DFT results

| crystal | case | method | remark | E_ads of the molecule (negative = bound) [eV] |
|---|---|---|---|---|
| OH-terminated amorphous SiO2 (4.1 OH nm⁻²) | methanesulfonic acid adsorbed, 1.45 nm² periodic slab model | r²SCAN+rVV10 | not checked against measurements; one patch of a glass that a learned potential made; the slab has a lower form | -1.24 |